DFT results

The reaction Si-H* + MoF6 → Si-F* + MoHF5 on H-passivated 4H-SiC(0001) with one H atom per top-layer Si (A = 0.98 nm² per cell) was studied in HSE06-D3(BJ)//r2SCAN+rVV10 (remark: r2SCAN+rVV10 missed its lab check on barriers; an electron probably moves on adsorption; on the hexagonally stacked one of this polytype's two terraces), where its barrier height measured from the adsorbed state equals 1.35 eV.

Within transition-state theory on optB88-vdW//r2SCAN+rVV10, the reaction O-H* + HfCp(OMe)3 → O-Hf(C5H5)(OMe)2* + MeOH (HfCp(OMe)3 = (cyclopentadienyl)trimethoxohafnium) at a full inhibitor layer of bis(dimethylamino)dimethylsilane (bound by SiMe2(NMe2)2 + H* → SiC4H12N* + C2H7N; 1.7 per nm²) on a-HfO2 with an OH site density of 6.7 sites/nm² (in-plane cell area 1.19 nm², pressure of the gas 10 Pa) (remark: not checked against measurements; from a constrained structure, not a true saddle; includes a rearrangement of the surface; one patch of a glass that a learned potential made; the top may be a constrained point on the way into the layer; with estimated vibrations) is found to have a lg(r_net / s⁻¹) per site, competing pathways excluded, T = 150 °C of -5.0, a lg(r_net / s⁻¹) per site, competing pathways excluded, T = 250 °C of -5.3 and a lg(r_net / s⁻¹) per site, competing pathways excluded, T = 350 °C of -5.4.

Within transition-state theory on r2SCAN+rVV10 (no better than guessing on published processes), the initial uptake of RuO4 with no inhibitor on Si0.5Ge0.5(100), with OH on each dimer's Si and H on its Ge, on alternate sides of the row versus amorphous SiO2 with 4.1 OH per nm² (precursor at 10 Pa) (remark: this method missed its lab check on sticking probabilities; first steps on ideal surfaces, not a film's selectivity; one patch of a glass that a learned potential made; the limits are for a further step that takes 1 s or no time; the slab has a lower form; this approach missed its lab check on selectivity) is found to have a lower limit of log10 of the uptake rate on hydroxylated SiGe over that on SiO2 (150 °C) of 11.3, a lower limit of log10 of the uptake rate on hydroxylated SiGe over that on SiO2 (250 °C) of 10.0, a lower limit of log10 of the uptake rate on hydroxylated SiGe over that on SiO2 (350 °C) of 9.0, a upper limit of log10 of the uptake rate on hydroxylated SiGe over that on SiO2 (150 °C) of 23.4, a upper limit of log10 of the uptake rate on hydroxylated SiGe over that on SiO2 (250 °C) of 22.0 and a upper limit of log10 of the uptake rate on hydroxylated SiGe over that on SiO2 (350 °C) of 21.0.

Within r2SCAN+rVV10, the reaction MoCl5 → MoCl4* + Cl* at a full inhibitor layer of bis(dimethylamino)dimethylsilane (bound by SiMe2(NMe2)2 → SiC4H12N* + C2H6N*; 1.3 per nm²), less one molecule per cell, on bare TiSi2 (C54) (001) (A = 1.57 nm² per cell) (remark: not checked against measurements; the slab has a lower form) is found to have a reaction energy before product desorption, relative to the separated reactants of -7.97 eV.

Within r2SCAN+rVV10, tricarbonyl(trimethylenemethane)ruthenium adsorbed on a full inhibitor layer of (dimethylamino)trimethylsilane (bound by SiMe3(NMe2) → SiC5H14N* + ½ H2; 2.0 per nm²), less one molecule per cell, on bare Cu(100) surface (A = 1.01 nm² per cell) is found to have a nearest-neighbour distance from the molecule's C to surface Cu of 2.00 Å, a height of the precursor's Ru relative to the undisturbed layer's topmost non-H atom of -2.4 Å and a q_Bader of the adsorbed molecule of -1.10 e.

Bis(cyclopentadienyl)ruthenium adsorbed on amorphous SiO2 with 4.1 Si-CH3 per nm² (1.45 nm² cell, gas at 10 Pa) was studied in transition-state theory on r2SCAN+rVV10 (remark: not checked against measurements; one patch of a glass that a learned potential made; the slab may have a lower form), where its log₁₀ of the equilibrium fractional surface coverage of the undissociated molecule at 250 °C, reactions excluded equals -7.9.

Within r2SCAN+rVV10, the reaction HfCl4 → HfCl3* + Cl* at a full inhibitor layer of imidazole (bound by imidazole → C3H3N2* + ½ H2; 6.1 per nm²), less one molecule per cell, on bare W(110) surface (A = 1.48 nm² per cell) (remark: an unconfirmed saddle; the inhibitors move aside, over an unknown barrier) is found to have an atoms-in-molecules (AIM) charge of the reacting W atom at the transition state of 0.13 e, an atoms-in-molecules (AIM) charge of the reacting Hf atom at the transition state of 2.30 e and an atoms-in-molecules (AIM) charge of the reacting Cl atom at the transition state of -0.68 e.

Within transition-state theory on rev-vdW-DF2//r2SCAN+rVV10, tetrakis(dimethylamido)hafnium adsorbed on a full inhibitor layer of 1-octanethiol (bound by OctSH → C8H17S* + ½ H2; 5.7 per nm²), less one molecule per cell, on bare Ru(0001) surface (in-plane cell area 1.57 nm², pressure of the gas 10 Pa) (remark: not checked against measurements; the reference layer relaxed to a lower form; with estimated vibrations) is found to have a log₁₀ of the equilibrium fractional surface coverage of the undissociated molecule at 250 °C, reactions excluded of -10.8.

Within transition-state theory on rev-vdW-DF2//r2SCAN+rVV10, the reaction O-H* + Ru(tmm)(CO)3 → O-Ru(CO)3(tmm·H)* (Ru(tmm)(CO)3 = tricarbonyl(trimethylenemethane)ruthenium) at a full inhibitor layer of (dimethylamino)trimethylsilane (bound by SiMe3(NMe2) + H* → SiC3H9* + C2H7N; 2.5 per nm²) on disordered RuO2 layer on Ru(0001), with 3.8 OH per nm² (a model of ruthenium's native oxide) (in-plane cell area 1.57 nm², pressure of the gas 10 Pa) (remark: not checked against measurements; a surface atom is drawn up, over an unknown barrier; from a constrained structure, not a true saddle; its electronic state is in doubt; one patch of a glass that a learned potential made; the product can fall back, so it assumes a further step that takes 1 s; the true top may be higher; with estimated vibrations) is found to have a lg(r_net / s⁻¹) per site, competing pathways excluded, T = 150 °C of -26.8.

The reaction [C6H6N]* + Ru(tmm)(CO)3 → [C6H6N]Ru(tmm)(CO)2* + CO (Ru(tmm)(CO)3 = tricarbonyl(trimethylenemethane)ruthenium) at a full inhibitor layer of aniline (bound by aniline → C6H6N* + ½ H2; 3.4 per nm²), less one molecule per cell, on bare W-terminated (0001) surface of WC (A = 0.88 nm² per cell) was studied in optB88-vdW//r2SCAN+rVV10 (remark: not checked against measurements; from a constrained structure, not a true saddle; the layer has a lower form), where its transition-state energy relative to the separated reactants equals 0.71 eV and its barrier height measured from the adsorbed state equals 2.42 eV.

Within transition-state theory on optB88-vdW//r2SCAN+rVV10, the reaction [C3H4F3S]* + MoO2Cl2 → Cl* + [C3H4F3S]MoO2Cl at a full inhibitor layer of CF3C2H4SH (bound by CF3C2H4SH → C3H4SF3* + ½ H2; 5.9 per nm²) on bare Mo(110) (1.54 nm² cell, gas at 10 Pa) (remark: not checked against measurements; from a constrained structure, not a true saddle; its electronic state is in doubt; the top may be a constrained point on the way into the layer; with estimated vibrations) is found to have a lg(r_net / s⁻¹) per site, competing pathways excluded, T = 250 °C of -33.3, a lg(r_net / s⁻¹) per site, competing pathways excluded, T = 400 °C of -26.1 and a lg(r_net / s⁻¹) per site, competing pathways excluded, T = 550 °C of -21.4.

Within r2SCAN+rVV10, tricarbonyl(trimethylenemethane)ruthenium adsorbed on a full inhibitor layer of (dimethylamino)trimethylsilane (bound by SiMe3(NMe2) + H* → SiC3H9* + C2H7N; 2.3 per nm²), less one molecule per cell, on hydroxylated rutile SnO2(110), with 4.7 terminal OH and 4.7 bridging OH per nm² (1.29 nm² cell) (remark: sensitive to the slab's thickness) is found to have a nearest-neighbour distance from the molecule's C to surface H of 2.48 Å, a height of the precursor's Ru relative to the undisturbed layer's topmost non-H atom of 1.1 Å and a q_Bader of the adsorbed molecule of 0.00 e.